First-principles data

Calculations on the (110) surface plane of In<sub>2</sub>Ge (indium germanide) [#225] (9.5 Å thin film) with r²SCAN yield a work function Φ of 4.18 eV.

Calculations on the (110) surface plane of Sc-Pt-Ag-In compound ScPtAgIn [#216] (9.3 Å thin film) with r²SCAN yield a work function Φ of 4.17 eV.

With r²SCAN, we obtain for the (001) surface plane of Pd-Au-Cu-Zn compound PdAu<sub>2</sub>Cu<sub>2</sub>Zn<sub>2</sub> [#12] (18.8 Å thin film) a work function Φ of 4.58 eV.

With r²SCAN, we obtain for the (10-10) surface of Sc4RuZnGa2 [R-3m] (5.3 Å film) a work function Φ of 3.50 eV.

Calculations on the (10-10) surface of CoAl6Ge2 [P-62m] (23.0 Å film) with HISS yield a work function Φ of 3.94 eV.

Calculations on the (100) surface plane of Ta-Au-Al compound TaAuAl [#129] (8.5 Å thin film) with GGA-PBEsol yield a work function Φ of 4.16 eV.

Calculations on a (110)-cut slab of Zr-Pd-In compound ZrPd<sub>2</sub>In (approx. thickness 9 Å, Mg instead of the outermost In) with GGA-PBEsol yield a work function Φ of 3.89 eV.

With HSE06, we obtain for the (11-20) surface plane of TaNb<sub>2</sub>C<sub>2</sub> (tantalum niobium carbide) [#166] (4.7 Å thin film) a work function Φ of 3.47 eV.

Calculations on the (10-11) surface plane of Ti-In compound Ti<sub>3</sub>In<sub>2</sub> [#166] (7.8 Å thin film) with HISS (remark: doubtful) yield a work function Φ of 4.25 eV.

Calculations on the (100) surface plane of Ta<sub>2</sub>WB<sub>2</sub> (tantalum tungsten boride) [#127] (18.2 Å thin film) with AM05 yield a work function Φ of 3.83 eV.

Calculations on a (001)-cut slab of Sc-Ga-Sn compound Sc<sub>2</sub>GaSn<sub>3</sub> (slab thickness of about 8 Å, indexed in the ordered cell, Sn atoms nearest the surface replaced with Ge) with GGA-PBEsol yield a work function Φ of 4.13 eV.

With HISS, we obtain for the (10-10) surface plane of Hf<sub>6</sub>PtSe<sub>2</sub> (hafnium platinum selenide) [#189] (6.4 Å thin film) a work function Φ of 3.88 eV.